otherwise H-covered Si(001)-2×1, band of the twist of SiH2 bonded to Cl and Ge (one mode per cell) at the reacting site after the step SiH2Cl2(g) → SiH2Cl* + Cl* (at the two atoms of one dimer (bare Si and bare Ge)), 2.4 nm² cell by r2SCAN+rVV10 (remark: the product may have lower forms) -> harm. freq. 693 cm^-1, harmonic frequency ω of the deuterated analog (D for H) 498 cm^-1
amorphous SiO$_2$ with 4.1 OH/nm², band of the bend of OH bonded to Si (mixed with the Si-O stretch of OH bonded to Si; motion of the slab's own bonds; one mode per cell) at the reacting site after the step O-H* + SiCl4 → O-SiCl3* + HCl, A$_{cell}$ = 1.5 nm² by r2SCAN+rVV10 (remark: such values missed their lab check in r2SCAN+rVV10; one small patch, and a learned potential made the glass; the product may have lower forms; less sure, as it couples to atoms that were held) -> harm. freq. 950 cm^-1
hydroxylated monoclinic HfO$_2$(001) slab carrying 7.6 bridging OH groups per square nanometer, gain peak (mostly the symmetric C-H stretch of CH3 bonded to Si) in the infrared difference spectrum (after less before, reacting groups only, field normal to the surface, 20 cm-1 line width) of the step O-H* + SiMe3(NMe2) → O-SiMe3* + HNMe2, A$_{cell}$ = 1.1 nm² by r2SCAN+rVV10 (remark: such values missed their lab check in r2SCAN+rVV10; the product may have lower forms) -> harm. freq. 3009 cm^-1
β-Si3N4(0001) with 6.0 NH2 and 6.0 NH per nm², band of the antisymmetric N-H stretch of weakly hydrogen-bonded NH2 bonded to Si (4 modes per cell) at the reacting site before the step N-H* + SiMe3(NMe2) → N-SiMe2(NMe2)* + CH4, 1.5 nm² cell by r2SCAN+rVV10 (remark: such values missed their lab check in r2SCAN+rVV10) -> intensity-weighted band centre (harmonic) 3600 cm^-1, harmonic frequency ω of the deuterated analog (D for H) 2654 cm^-1
alpha-Al2O3 (R-3c), C on O's site next to Zr on Al's site, charge -1, C1 symmetry, local vibrational mode: the 2nd highest of 2 by HSE06 at r2SCAN's lattice (remark: its lab check passed, but had no case like this; may lie within the host's longitudinal optical band) -> harm. freq. 917 cm^-1